Simulation summary

| crystal | symmetry | system | theory | remark | E − E(Cm order, 68% unlike pairs) [meV/atom] |
|---|---|---|---|---|---|
| Cu2HgAl2S5 | P1 | Cm order with 37% unlike pairs | HSE06 | doubtful: it includes the strain energy of another functional's geometry | 113.4 |